DFT results

Formula & Symmetry & Method & Compression modulus [GPa] \\
\hline
Cd$_4$Hg$_2$SeTe$_5$ & P3m1, trigonal & SOGGA & 44 \\
GaPtFeMn & F$\bar{4}$3m, cubic & MACE-MPA-0 (machine-learned potential) & 165 \\
CaMgZn2Al2 & P-3m1 & DFT (PBEsol) & 55 \\
Al$_3$Ga$_2$InP$_6$ & Pmm2, orthorhombic & GFN1-xTB (tight binding) & 71 \\
Ir$_2$Mo$_5$Ta & P$\bar{4}$m2, tetragonal & MACE-MPA-0 (machine-learned potential) & 256 \\
CdK$_2$Br$_4$ & C2/m, monoclinic & DFT (PBEsol) & 15 \\
TiTaSi$_2$C$_4$ & P3m1, trigonal & DFT (PBEsol) & 200 \\
AuRbClF$_2$ & C2/m, monoclinic & DFT (PBEsol) & 10 \\
SrCa$_2$O$_3$ & P$\bar{3}$m1, trigonal & rigid-ion Morse (force field) & 103 \\
ZnSnS$_2$ & R3m, rhombohedral & rev-vdW-DF2 & 28 \\
NaGeP & R3m, rhombohedral & PET-OMAD-S (machine-learned potential) & 39 \\
MgRhPdGa & F-43m & hybrid DFT (HSE06) & 153 \\
Zn$_3$Hg$_3$Se$_5$Te & P3m1, trigonal & DFT (PBEsol) & 54 \\
Ti$_2$LaCsO$_6$ & C2/m, monoclinic & SevenNet-0 (machine-learned potential) & 87 \\
Sc2SbSe & R-3m & hybrid DFT (HSE06) & 79 \\
Hf2ScCu3Al6 & C2/m & DFT (PBEsol) & 115 \\
IrTiGe & F$\bar{4}$3m, cubic & DFT (r2SCAN) & 177 \\
Ru$_4$GeSi$_3$ & R3, rhombohedral & DFT (PBEsol) & 221 \\
Al$_2$In$_3$N$_2$As$_3$ & R3m, rhombohedral & MACE-MPA-0 (machine-learned potential) & 76 \\
ZnAlBS4 & I-4 & DFT (PBEsol) & 65 \\
Au$_4$SnSiBi$_4$ & Pm, monoclinic & DFT (PBEsol) & 65 \\
Pt2CdGa & P4/mmm & DFT (PBEsol) & 179 \\
Ba$_5$Se$_4$Te & Immm, orthorhombic & PET-OMat-S+D3(BJ) (machine-learned potential) & 36 \\
Nb2TaMo4 & R3m & SevenNet-l3i5 (machine-learned potential) & 232 \\